With HSE06 on r²SCAN geometries, we obtain for crystalline BAs (F-43m) containing 6.25 Sn_B impurities per hundred B sites (2.3×10²¹ cm⁻³) (periodically doped with neutral impurities, r2SCAN cell parameters from before doping, excluding SOC) (remark: this method missed its lab check; the Fermi level is uncertain) an εF − εv of 1.993 eV.
With HSE06 on r²SCAN geometries, we obtain for crystalline InGaZnO4 (R3m) at a substitutional Re doping level of 1.4×10²¹/cm³ (In-site fraction 11.1%) (crystal with separate Ga and Zn layers, neutral dopants in a periodic supercell, undoped r2SCAN lattice parameters, without SOC) (remark: this method missed its lab check) an εF − εv of 4.199 eV, an increase in the optical gap ΔEg,opt of 1.216 eV, an electron optical mass of 0.482 m₀ and an unscreened plasma energy ħω_p of 1.98 eV.
Calculations on anatase TiO2 (I41/amd) containing 1.8×10²¹ cm⁻³ substitutional F on O sites (3.12% site fraction) (periodically doped with neutral impurities, r2SCAN cell parameters from before doping, excluding SOC) with r2SCAN (remark: the same calculation in HSE06 missed its lab check) yield an εF − εv of 3.124 eV, an electron optical mass of 1.16 m₀ and an unscreened plasma energy ħω_p of 1.47 eV.
Calculations on GaN (P63mc) at a doping level of 1.2×10²¹ cm⁻³ (2.78% substitution of Ga by Zr) (periodically doped with neutral impurities, r2SCAN cell parameters from before doping, excluding SOC) with LAK on r²SCAN geometries (remark: the same calculation in HSE06 missed its lab check) yield an εF − εv of 4.021 eV, an increase in the optical gap ΔEg,opt of 1.506 eV, an electron optical mass of 0.489 m₀ and an unscreened plasma energy ħω_p of 1.85 eV.
With HSE06 on r²SCAN geometries, we obtain for 1.4×10²¹ cm⁻³ Si-doped InAlP2 (P-4m2 host, In-site dopant fraction 12.5%) (ordered alloy, neutral dopants in a periodic supercell, undoped r2SCAN lattice parameters, without SOC) (remark: this method missed its lab check; the Fermi level is uncertain; the sampled k-points may miss some valleys) an εF − εv of 2.556 eV.
Calculations on Zn2SnO4 (P4122) doped with 3.1×10^21 cm^-3 Ta on Sn sites (25% substitution) (periodically doped with neutral impurities, r2SCAN cell parameters from before doping, excluding SOC) with LAK on r²SCAN geometries (remark: the same calculation in HSE06 missed its lab check; the Fermi level is uncertain) yield an εF − εv of 4.238 eV and an increase in the optical gap ΔEg,opt of 1.973 eV.
With r2SCAN, we obtain for Se-doped InN (P63mc, 1.39% of N sites substituted, 4.5×10²⁰ cm⁻³) (periodically doped with neutral impurities, r2SCAN cell parameters from before doping, excluding SOC) (remark: the same calculation in HSE06 missed its lab check) an εF − εv of 1.328 eV, an increase in the optical gap ΔEg,opt of 1.364 eV, an electron optical mass of 0.334 m₀ and an unscreened plasma energy ħω_p of 1.36 eV.
With r2SCAN, we obtain for ZnTe (space group F-43m) doped with 2.8×10²⁰ cm⁻³ Br occupying 1.56% of the Te sublattice (ordered neutral dopants, r2SCAN+rVV10 lattice parameters of the pristine host, spin-orbit coupling neglected) (remark: the same calculation in HSE06 missed its lab check; the Fermi level is uncertain; the sampled k-points may miss some valleys) an εF − εv of 2.335 eV and an increase in the optical gap ΔEg,opt of 0.523 eV.
With TASK on r²SCAN geometries, we obtain for Ga:MgZnO2 (Pmc2₁) at [Ga] = 6.6×10²⁰ cm⁻³, i.e. 3.12% of the Zn sites (ordered alloy, neutral dopants in a periodic supercell, undoped r2SCAN lattice parameters, without SOC) (remark: the same calculation in HSE06 missed its lab check) an εF − εv of 4.369 eV, an increase in the optical gap ΔEg,opt of 0.596 eV, an electron optical mass of 0.457 m₀ and an unscreened plasma energy ħω_p of 1.41 eV.
Calculations on 3C-SiC (F-43m) with Se on 1.56% of the C sites (7.6×10²⁰ cm⁻³) (periodic array of neutral dopants, at the undoped r2SCAN lattice, no spin-orbit coupling) with r2SCAN (remark: the same calculation in HSE06 missed its lab check; the Fermi level is uncertain) yield an εF − εv of 2.189 eV.